DFT results

rev-vdW-DF2//r2SCAN+rVV10 gives the reaction InCp → In* + C5H5* (InCp = (cyclopentadienyl)indium) at a full inhibitor layer of butanethiol (bound by BuSH → C4H9S* + ½ H2; 5.9 per nm²) on clean molybdenum (110) surface (slab cell with a surface area of 1.54 nm²) (remark: not checked against measurements; other bonds change too; the inhibitors move aside, over an unknown barrier) a reaction energy (from the separated reactants to the adsorbed products) of 1.54 eV. transition-state theory on ωB97M-V//r2SCAN+rVV10 predicts that the reaction O-H* + InCp → O-In* + CpH (InCp = (cyclopentadienyl)indium) at a full inhibitor layer of aniline (bound by aniline + OH* → C6H6N* + H2O; 4.5 per nm²), less one molecule per cell, on a-Al2O3 with a surface OH coverage of 7.2 per nm² (10 Pa gas pressure, 1.11 nm² cell) (remark: not checked against measurements; one patch of a glass that a learned potential made; the slab has a lower form; with estimated vibrations) has a Arrhenius activation energy of the reaction from the adsorbed state (250 °C) of 0.86 eV, a log10 of the rate constant of the reaction from the adsorbed state in s⁻¹ (250 °C) of 4.1, a log10 of the reverse rate constant in s⁻¹ (250 °C) of 0.0 and a log10 of the reaction probability per collision (250 °C) of -8.4. RPBE//r2SCAN+rVV10 predicts that the reaction Cu(dmap)2 → Cu(dmap)* + dmap* (Cu(dmap)2 = bis(1-dimethylamino-2-propoxo)copper) on clean ruthenium (0001) surface (slab cell with a surface area of 1.57 nm²) (remark: r2SCAN+rVV10 missed its lab check on barriers; a higher saddle may lie on the way; the adsorbed molecule has a nearly broken bond) has an activation barrier (from the adsorbed state) of 0.94 eV. transition-state theory on optB88-vdW//r2SCAN+rVV10 predicts that the reaction [C4H9S]* + W(CO)6 → [C4H9S]W(CO)5* + CO at a full inhibitor layer of butanethiol (bound by BuSH → C4H9S* + ½ H2; 6.1 per nm²) on clean tungsten (110) surface (10 Pa gas pressure, 1.48 nm² cell) (remark: not checked against measurements; a higher saddle may lie on the way; from a constrained structure, not a true saddle; other bonds change too; the true top may be higher; with estimated vibrations) has a log10 of the net rate per site in s⁻¹, ignoring competing reactions (150 °C) of -46.1, a log10 of the net rate per site in s⁻¹, ignoring competing reactions (250 °C) of -38.1 and a log10 of the net rate per site in s⁻¹, ignoring competing reactions (350 °C) of -32.6. r2SCAN+rVV10 gives the reaction HfCp(NMe2)3 → Hf(C5H5)(NMe2)2* + NMe2* (HfCp(NMe2)3 = (cyclopentadienyl)tris(dimethylamido)hafnium) on pristine NiAl(110) (slab cell with a surface area of 0.92 nm²) (remark: crowded by its periodic images; the saddle may be that of another motion) a Hf-N distance at the transition state (a bond that the reaction breaks) of 3.45 Å and a lower bound on the transition state's imaginary frequency of 81 cm-1. transition-state theory on ωB97M-V//r2SCAN+rVV10 predicts that the reaction Si-H* + Hf(OiPr)4 → Si-Hf(OiPr)3* + iPrOH (Hf(OiPr)4 = tetraisopropoxohafnium) on H-terminated Si(100)-(2×1), one H per surface dimer atom (10 Pa gas pressure, 2.36 nm² cell) (remark: r2SCAN+rVV10 missed its lab check on sticking probabilities; with estimated vibrations) has a log10 of the rate constant of the reaction from the adsorbed state in s⁻¹ (250 °C) of 0.3. optB88-vdW//r2SCAN+rVV10 predicts that the reaction TiBr4 → TiBr3* + Br* at a full inhibitor layer of butanethiol (bound by BuSH → C4H9S* + ½ H2; 6.1 per nm²) on clean copper (111) surface (slab cell with a surface area of 1.48 nm²) (remark: not checked against measurements; an inhibitor lifts off the surface, over an unknown barrier; includes a rearrangement of the surface; the inhibitors move aside, over an unknown barrier; the top may be a constrained point on the way into the layer) has a transition-state energy (relative to the separated reactants) of 1.72 eV and a shift of the transition-state energy by the inhibitor (inhibited less uninhibited surface, each at its best site) of 2.93 eV. transition-state theory on HSE06-D3(BJ)//r2SCAN+rVV10 predicts that the reaction Si2H6 → SiH2(SiH3)* + H* on amorphous HfO2 with 6.7 OH per nm² (1.19 nm² cell, gas at 10 Pa) (remark: r2SCAN+rVV10 missed its lab check on sticking probabilities; a lower path may exist; one patch of a glass that a learned potential made; other bonds change too; the saddle may be that of another motion; with estimated vibrations) has a log10 of the rate constant of the reaction from the adsorbed state in s⁻¹ (250 °C) of 3.0. ωB97M-V//r2SCAN+rVV10 predicts that the reaction Si-H* + PH2(tBu) → Si-PH(tBu)* + H2 (PH2(tBu) = (tert-butyl)phosphine) on Si0.5Ge0.5(100)-2×1 surface with one hydrogen atom bonded to each end of every dimer (slab cell with a surface area of 1.22 nm²) (remark: r2SCAN+rVV10 missed its lab check on barriers; one random arrangement of the alloy) has an activation barrier (from the adsorbed state) of 2.28 eV and a transition-state energy (relative to the separated reactants) of 1.82 eV. transition-state theory on ωB97M-V//r2SCAN+rVV10 predicts that the reaction NH2* + OctPO3H2 → C8H18O3P* + NH3 (OctPO3H2 = octylphosphonic acid) on NH2/NH-terminated amorphous Si3N4 (4.3 NH2/nm², 4.3 NH/nm²) (10 Pa gas pressure, 2.33 nm² cell) (remark: r2SCAN+rVV10 missed its lab check on sticking probabilities; its edge-sharing tetrahedra may be unusually reactive; one patch of a glass that a learned potential made; the slab has a lower form) has a log10 of the rate constant of the reaction from the adsorbed state in s⁻¹ (250 °C) of 5.7. transition-state theory on ωB97M-V//r2SCAN+rVV10 gives the reaction HfCp(NMe2)3 → Hf(C5H5)(NMe2)2* + NMe2* (with further changes of bonds; HfCp(NMe2)3 = (cyclopentadienyl)tris(dimethylamido)hafnium) on amorphous InGaZnO4 with 6.9 OH per nm² (1.16 nm² cell, gas at 10 Pa) (remark: r2SCAN+rVV10 missed its lab check on sticking probabilities; a lower path may exist; crowded by its periodic images; one patch of a glass that a learned potential made; the slab has a lower form; with estimated vibrations) a log10 of the rate constant of the reaction from the adsorbed state in s⁻¹ (250 °C) of -0.1. transition-state theory on optB88-vdW//r2SCAN+rVV10 gives the reaction O-[C3H9Si]* + MoO2Cl2 → O-MoOCl2(O[C3H9Si])* at a full inhibitor layer of (dimethylamino)trimethylsilane (bound by SiMe3(NMe2) + H* → SiC3H9* + C2H7N; 2.8 per nm²), less one molecule per cell, on hydroxylated wurtzite ZnO(0001) (5.6 bridging OH/nm²) (10 Pa gas pressure, 1.44 nm² cell) (remark: not checked against measurements; an unconfirmed saddle; other bonds change too; the polar slab has an unscreened field; the product can fall back, so it assumes a further step that takes 1 s; with estimated vibrations) a log10 of the net rate per site in s⁻¹, ignoring competing reactions (250 °C) of -8.8, a log10 of the net rate per site in s⁻¹, ignoring competing reactions (400 °C) of -4.2 and a log10 of the net rate per site in s⁻¹, ignoring competing reactions (550 °C) of -4.2. RPBE//r2SCAN+rVV10 predicts that the reaction Hf(NMe2)4 → C8H23HfN4* + H* (by C-H scission, with the H going to the surface's N; Hf(NMe2)4 = tetrakis(dimethylamido)hafnium) on bare cubic TaN(100), distorted (1.54 nm² cell) (remark: r2SCAN+rVV10 missed its lab check on barriers; a structure isn't fully relaxed; includes a rearrangement of the surface; its electronic state is in doubt; the ideal slab's distortion is peculiar to this cell) has an activation barrier (from the adsorbed state) of 1.50 eV. transition-state theory on optB88-vdW//r2SCAN+rVV10 gives the reaction [C4H9S]* + Zr(NMe2)4 → NMe2* + [C4H9S]Zr(NMe2)3 (Zr(NMe2)4 = tetrakis(dimethylamido)zirconium) at a full inhibitor layer of butanethiol (bound by BuSH + OH* → C4H9S* + H2O; 3.0 per nm²) on hydroxylated m-ZrO2(-111), bridging OH coverage 4.5 nm⁻² (10 Pa gas pressure, 1.33 nm² cell) (remark: not checked against measurements; no saddle was found; the adsorbed product is only the whole precursor, with a bridging ligand; the products lie above the transition state; with estimated vibrations) a log10 of the net rate per site in s⁻¹, ignoring competing reactions (150 °C) of -6.0, a log10 of the net rate per site in s⁻¹, ignoring competing reactions (250 °C) of -4.2 and a log10 of the net rate per site in s⁻¹, ignoring competing reactions (350 °C) of -2.9. transition-state theory on r2SCAN+rVV10 predicts that the reaction Ru(acac)3 → C15H20O6Ru* + H* (by C-H scission; Ru(acac)3 = tris(acetylacetonato)ruthenium) on bare Pt(111) (1.67 nm² cell, gas at 10 Pa) (remark: this method missed its lab check on sticking probabilities) has a log10 of the reverse rate constant in s⁻¹ (250 °C) of -0.9 and a log10 of the reaction probability per collision (250 °C) of 0.0. transition-state theory on rev-vdW-DF2//r2SCAN+rVV10 predicts that dicarbonyl(cyclopentadienyl)(ethyl)ruthenium adsorbed on a full inhibitor layer of acetic acid (bound by AcOH + OH* → C2H3O2* + H2O; 3.4 per nm²), less one molecule per cell, on a-SiO2 with a surface OH coverage of 4.1 per nm² (slab cell with a surface area of 1.45 nm²) (remark: not checked against measurements; one patch of a glass that a learned potential made; the slab has a lower form; with estimated vibrations) has a log10 of the rate constant of molecular desorption in s⁻¹ (150 °C) of 11.9.